Computed values

LiSbS (P2₁/m), (100) facet, 8.8 Å film by PET-OMAD-S (machine-learned potential) -> surface formation energy 0.28 J/m²
ordered SnS₀.₅Se₀.₅ (Pmc2₁), atomically thin sheet, 2 layers by rev-vdW-DF2 -> calculated bandgap energy 0.89 eV